Computed values

## vacuum-separated ZrO2 (111) slab containing 6 cation planes and constructed from the non-centrosymmetric orthorhombic structure (space group Pca2_1), polar c axis, 1×2 cell, 2 OH⁻ on the P+ face and 2 H⁺ on the P− face, 2 La_Zr + 1 V_O per 92 Å² cell, La in the outermost cation layer of the P− face
PBEsol on r2SCAN+rVV10 geometries results
remark: the same calculation in r2SCAN+rVV10 missed its lab check; includes a lasting rearrangement of the host
segregation energy, E(La at site) − E(La at slab centre): -1.443 eV per La

## a free-standing (110) film of 6 cation layers cut from rutile (P42/mnm) TiO2, 2×1 cell, bare, doped with 1 Al for Ti and 1 interstitial H per 38 Å² cell, dopants in the second cation layer
r2SCAN on r2SCAN+rVV10 geometries results
remark: the same calculation in r2SCAN+rVV10 missed its lab check
segregation energy E_seg relative to the slab centre (negative = favourable): -0.175 eV per Al

## a single Mo adatom at a close-packed step of V(110)
DFT (PBEsol) results
remark: the same calculation in r2SCAN+rVV10 missed its lab check on metal adatoms; one such structure, met by chance
adsorption energy of the atom from vacuum, after it has incorporated into or reconstructed the surface: -7.044 eV

## P42/nmc tetragonal HfO2 containing 3.12% calcium and 6.25% tantalum on the metal sites, no applied stress, one SQS realization with cell contents Hf29Ta2CaO64
HSE06 on r2SCAN+rVV10 geometries results
remark: the same calculation in r2SCAN+rVV10 missed its lab check; the tetragonal cell is distorted, and is tetragonal only on average
relative energy with respect to the ferroelectric Pca2_1 phase: 50.6 meV per formula unit

## Au (Fm-3m), Bi on Au's site at the 1/2⟨110⟩ 60° dislocation, Burgers vector 1/2⟨110⟩, line along ⟨110⟩, glide plane (111), one defect per 8.7 Å of line
DFT (PBEsol) results
distance between Bi and its closest neighboring atom in the bulk: 2.93 angstrom
net charge on the bismuth atom from Löwdin population analysis, in the bulk: -0.36 e

## the reaction Sc(MeCp)3(g) + SiH3CH3(g) → ScSi(s) + 3 cyclo[C(CH2)CHCHCHCH](g) + 5/2 H2(g) + CH4(g)
r2SCAN+rVV10//rev-vdW-DF2 results
remark: this method missed its lab check, putting depositions too far uphill
reaction energy from total electronic energies: 5.85 eV
reaction free energy at 200 °C with each gas at 1 bar: 2.49 eV
reaction free energy at 300 °C with each gas at 1 bar: 1.89 eV
reaction free energy at 400 °C with each gas at 1 bar: 1.29 eV

## amorphous GaZnO_x (Ga/Zn = 5/1), O atom (bonded to 3 Ga; 2.60 Å from the defect) at an O vacancy (charge +2; the missing O was bonded to 3 Ga; nearest metals Ga at 1.8 Å, Ga at 1.9 Å, Ga at 2.6 Å, Ga at 3.2 Å and Ga at 3.3 Å)
HSE06 on r2SCAN geometries results
remark: such values missed their lab check; a learned potential made the glass; includes a lasting rearrangement of the glass
¹⁷O quadrupolar coupling constant C_Q: 5.61 MHz

## gaseous Co(SiH3)(CO)3, name: tricarbonyl(silyl)cobalt
ωB97M-V//ωB97X-D3(BJ) results
Co 3d character of the excess-electron orbital in the rearranged anion: 30 %
C 2p character of the excess-electron orbital in the rearranged anion: 25 %
Si 3p character of the excess-electron orbital in the rearranged anion: 14 %
O 2p character of the excess-electron orbital in the rearranged anion: 12 %
Co 4s character of the excess-electron orbital in the rearranged anion: 7 %
Si 3s character of the excess-electron orbital in the rearranged anion: 4 %

## β-Si3N4(0001) with 6.0 NH2 and 6.0 NH per nm², band of the twist of CH2 bonded to two C (mixed with the rock of CH3 bonded to C; bend of CH bonded to two C and Ru; one mode per cell) at the reacting site after the step N-H* + Ru(EtCp)(dmpd) → N-Ru(EtCp)* + Hdmpd (dmpd = 2,4-dimethylpentadienyl), 1.5 nm² cell
DFT (PBEsol) results
remark: not checked against measurements; the product may have lower forms; rough, from few k-points
IR intensity per cell summed over both in-plane directions: 3.7 km/mol

## C (Fd-3m), Al on C's site next to a vacancy of C, charge -1, spin 1, about D3d symmetry
DD-PBE0 on HSE06 geometries results
remark: such values missed their lab check; not corrected for spin contamination
axial ZFS DSS from the spin-spin interaction alone: 931 MHz
magnitude of the spin-spin contribution to the fine-structure parameter E: 0.00 MHz

## ligand dissociation step CpHf(N(CH3)2) → Hf(N(CH3)2) + Cp on HfN(100) (Hf/N-terminated, all species adsorbed)
optB88-vdW//rev-vdW-DF2 results
remark: this method puts whole depositions too far uphill
reaction energy with each species adsorbed separately: 1.26 eV

## Ba:Hf0.5Zr0.5O2 in the antipolar Pbca phase, 6.25 cation% Ba, with compensating V_O on 3.12% of O sites, in-plane lattice fixed to the polar phase's (001) plane at +2% biaxial strain, most stable orientation of this phase, one Hf15Zr15Ba2O62 special quasirandom structure
r2SCAN+rVV10 results
effective coordination of O atoms: 3.2
d_mean(O), bond length: 2.141 angstrom

## NH2-terminated α-cristobalite SiO2(101) (4.9 NH2/nm²), band of the Si-N stretch of NH bonded to Hf and Si (one mode per cell) at the reacting site after the step N-H* + Hf(NEtMe)4 → N-Hf(NEtMe)3* + HNEtMe, supercell cross-section 1.6 nm²
DFT (PBEsol) results
remark: not checked against measurements; one of several forms of this termination; the product may have lower forms
infrared intensity I⊥ (per cell, field perpendicular to the surface plane): 130 km/mol

## protolytic cleavage of a ligand from TaI5 by (CH3)3CNH2 yielding Ta((CH3)3CNH)I4 and HI in the gas phase
transition-state theory with Eckart tunneling on ωB97M-V//ωB97X-D3(BJ) results
remark: this method missed its lab check on rates
log₁₀ of the rate coefficient in cm³ molecule⁻¹ s⁻¹ at 100 °C in the high-pressure limit: -20.9
log₁₀ of the rate coefficient in cm³ molecule⁻¹ s⁻¹ at 200 °C in the high-pressure limit: -19.8
log₁₀ of the rate coefficient in cm³ molecule⁻¹ s⁻¹ at 300 °C in the high-pressure limit: -19.1
log₁₀ of the rate coefficient in cm³ molecule⁻¹ s⁻¹ at 400 °C in the high-pressure limit: -18.5

## amorphous InZnO_x (In/Zn = 1/3), hydroxyl's O at interstitial H (charge +1)
LAK with a full core hole on r2SCAN geometries results
remark: such values missed their lab check; a learned potential made the glass; some sites include a lasting rearrangement of the glass
shift in the O K-edge onset energy relative to the same atom in the defect-free structure, highest value among 31 sites: 2.34 eV
site-to-site variation in the shift of the oxygen K-edge onset (1σ, 31 sites): 0.25 eV
O K-edge XAS onset shift vs. the same atom without the defect (mean of the 6 sites with 2 In and 1 Zn nearest neighbors): 1.72 eV
O K-edge XAS onset shift vs. the same atom without the defect (mean of the 4 sites with 1 In and 1 Zn nearest neighbors): 1.74 eV
O K-edge XAS onset shift vs. the same atom without the defect (mean of the 8 sites with 1 In and 2 Zn nearest neighbors): 1.89 eV
ΔE_onset(O K-edge), defect minus pristine at the same atom, mean of 12 sites bonded to 3 Zn: 1.82 eV

## bare GaN(10-10) surface, surface Ga atom (bonded to 3 N, and to O of the adsorbate; level with the adsorbate-free surface's top heavy atom) beside intact adsorbed AlMe2(OiPr), coverage 1.01 × 10¹⁴ cm⁻²
HSE06 ΔSCF on r2SCAN+rVV10 geometries results
remark: its lab check passed, but had no case like this; its calibration, in a metal, may not carry over; at best metastable, as a reacted form is lower
Ga 2p3/2 BE (vs. E_vac of the adsorbate-free surface, one-point calibration to experiment): 1121.72 eV

## amorphous In-Ga oxide (In:Ga = 1:5), O atom (bonded to 1 In and 2 Ga at 1.86 to 2.20 Å) (the lower in coupling of 2 such), defect-free, quenched sample 8
HSE06 on r2SCAN geometries results
remark: such values missed their lab check; a learned potential made the glass
¹⁷O quadrupolar coupling constant C_Q: 3.54 MHz

## near-interface Ga dangling bond (three N neighbours) with an extra H, HfO2 on GaN(0001), 0.7 Å deep in GaN, interface 1, Ga-face (0001) GaN/HfO2
hybrid DFT (HSE06) results
remark: one site in one model; a lower structure may be missing; not checked against measurements
H binding energy Eb (free-atom reference, positive if bound, EF at GaN midgap): 2.21 eV
energy cost of removing the bound H as a free atom with EF at the conduction band edge of GaN: 3.48 eV

## interstitial H defect in the near-interface region of a SiO2/4H-SiC(1-100) stack, 5.6 Å into the 4H-SiC from interface 2, bonded to 1 C at charge +1, bonded to 4 Si at charge -1
hybrid DFT (HSE06) results
remark: one site in one model; this method missed its lab check
Hubbard U of the defect level, U_eff, with q = 0 as the middle charge state: -1.22 eV

## heavily selenium-doped BP (F-43m, 1.3×10²¹ dopant atoms/cm³ on 3.12% of the phosphorus sites), periodically doped with neutral impurities, r2SCAN cell parameters from before doping, excluding SOC
LAK on r2SCAN geometries results
remark: not checked against measurements
electron–dopant coupling strength (RMS matrix element × cell volume, Δk = 0.69 Å⁻¹, 0.04 eV from the CB edge): 3 eV Å³

## zeta-Nb2O5, Ce replacing Nb, Δμi = 0 for all elements, relative to the elemental phases
r2SCAN with HSE06 band edges results
remark: not checked against measurements
ΔHf (EF = E_VBM + Eg/2): 0.24 eV
preferred defect charge q with the electron chemical potential at mid-gap: -1 e

## dissociation of adsorbed SiH2SiH2 into 2 adsorbed SiH2 on the Si-terminated Mo3Si(110) surface precovered with 4.4 Cl per nm², cell cross-section 1.35 nm^2
optB88-vdW//rev-vdW-DF2 results
remark: not checked against measurements
reaction energy with each species adsorbed separately: -0.44 eV

## GaP (F-43m, No. 216), As_Ga substitutional defect at a 30° Shockley partial with Ga core, Burgers vector 1/6⟨112⟩, line along ⟨110⟩, glide plane (111), core structure: glide set, with its core atoms paired along the line, one defect per 15.4 Å of line
HSE06 on r2SCAN geometries results
remark: the same calculation in r2SCAN missed its lab check in Si; includes the potential of a charged line, which depends on the cell
dislocation binding energy for a Fermi level 0.71 eV above the valence band maximum, positive if attractive: 1.97 eV
dislocation binding energy for a Fermi level 1.96 eV above the valence band maximum, positive if attractive: 1.26 eV

## amorphous HfO2 film surface carrying 6.7 fluorine atoms per nm², ligand transfer F* + GaCl3 → Cl* + GaFCl2, which hands Cl to a top Hf atom (originally bonded to 5 F and 1 O), 1.19 nm^2 surface supercell
rev-vdW-DF2//r2SCAN+rVV10 results
remark: r2SCAN+rVV10 missed its lab check on barriers; a higher saddle may lie on the way; a lower path may exist; one patch of a glass that a learned potential made; the barrier may be largely the molecule's release from another site; the surface is metastable, as it has a lower form
activation energy from the adsorbed state: 0.75 eV
saddle-point energy relative to the separated reactants: -0.49 eV
reverse barrier from the adsorbed products: 0.26 eV